{"formula": "Ta2ZrHfSi2", "sg": "I4mm", "xc": "PBEsol", "density of states within about 0.2 eV of the Fermi energy [states/eV per atom]": 0.483, "G_Hill [GPa]": 67.05, "VRH-averaged elastic modulus E [GPa]": 177.6, "C11 [GPa]": 213.2, "C12 [GPa]": 191.1, "C13 [GPa]": 89.14}
{"formula": "MgCs2ICl3", "sg": "Immm", "xc": "PET-OMAD-S (machine-learned potential)", "E_form [eV per atom]": -1.83}
{"formula": "FeO", "sg": "Cmc2_1", "case": "constrained to the CoO lattice", "xc": "AM05", "net magnetic moment μ [μB/atom]": 0.00}
{"formula": "PdKNaC2", "sg": "P3m1", "xc": "sX-LDA", "calculated minimum direct band gap [eV]": 2.262, "orientationally averaged effective hole mass (harmonic average) [m₀]": 1.541}
{"formula": "ZrHfS3Te", "sg": "Cm", "case": "biaxially strained by +0.75% in the (100) plane", "xc": "HSE06+D3(BJ)", "calculated band gap [eV]": 0.41}
{"formula": "Cu4NbMg", "sg": "F-43m", "case": "constrained to the MgZrCu4 lattice", "xc": "r²SCAN+SOC", "density of states within about 0.2 eV of the Fermi energy [states/eV per atom]": 0.781}
{"formula": "Ga2Hf5C3", "sg": "R-3m", "case": "under 12 GPa", "xc": "HSE06", "density of states within about 0.2 eV of the Fermi energy [states/eV per atom]": 0.206}
{"formula": "Al3In2P2Sb3", "sg": "R3m", "case": "under 0.5 GPa", "xc": "PET-OMat-S (machine-learned potential)", "remark": "without LO-TO splitting", "highest optical phonon frequency at Γ [1/cm]": 421}